Calculated properties

Q: What does GGA-PBEsol give for SrAl₂Te₂Se₂ (Pnc2)?
A: The lowest optical phonon at the zone centre (negative if imaginary) is 40.49 cm⁻¹, the mean electronic relative permittivity is 6.771 and the long-wavelength refractive index (mean over directions) is 2.602.

Task: estimate the r²SCAN result for Mg₃Pt₂Cu (Cmmm).
Answer: density of states within about 0.2 eV of the Fermi level 0.320 states/eV per atom